Calculated properties

formula & system & functional & remark & result \\
\hline
6-cation-layer rutile (P42/mnm) TiO$_{2}$(110) slab in vacuum & 2×1 cell, bare, 2 Nd on Ti sites and 1 O vacancy per 38 Å² cell, dopants in the middle layers & r2SCAN on r2SCAN+rVV10 geometries & not checked against measurements & solution energy (taking up hexagonal Nd2O3 and giving off rutile TiO2) 0.544 eV per Nd; magnitude of the change in the vacuum-level step ΔE$_{vac}$ due to doping 0.46 eV \\
vacuum-separated Hf$_{0.5}$Zr$_{0.5}$O$_{2}$ (101) slab containing 6 cation planes and constructed from the tetragonal structure (space group P42/nmc) & Miller indices for a 3.6 × 3.6 × 5.2 Å cell, alternating Hf and Zr planes, unpassivated, 2 Nd_Hf + 1 V_O per 45 Å² cell, dopants in the surface cation layer & r2SCAN+rVV10 & not checked against measurements; the doped film is only metastable & solution energy of neodymium for host + hexagonal Nd$_{2}$O$_{3}$ → Nd-doped host + monoclinic HfO$_{2}$ -1.064 eV per Nd; change in vacuum-level discontinuity on dopant incorporation (surface near the dopants minus remote surface) -0.26 eV \\